Calculated properties

dissociation of adsorbed BHBr into adsorbed BBr and H on Mo(321)
functional: harmonic transition-state theory on r2SCAN+rVV10//rev-vdW-DF2
remark: the same calculation in rev-vdW-DF2 missed its lab check on barriers; the barrier may be too low, as DFT didn't follow the whole path
log10 of the forward rate constant in s⁻¹ (200 °C): 9.7
log10 of the forward rate constant in s⁻¹ (300 °C): 10.2
log10 of the forward rate constant in s⁻¹ (400 °C): 10.6
log10 of the backward rate constant in s⁻¹ (300 °C, per site at unit coverages): 2.6

BHOC(CH$_3$)(CHC(CH$_3$)(O))* → BH* + acac* on Ru(0001), acac: acetylacetonate
functional: harmonic transition-state theory on optB88-vdW//rev-vdW-DF2
remark: the same calculation in rev-vdW-DF2 missed its lab check on barriers
log10 of the forward rate constant in s⁻¹ (200 °C): 0.1
log10 of the forward rate constant in s⁻¹ (300 °C): 2.3
log10 of the forward rate constant in s⁻¹ (400 °C): 3.9
log10 of the backward rate constant in s⁻¹ (300 °C, per site at unit coverages): 6.6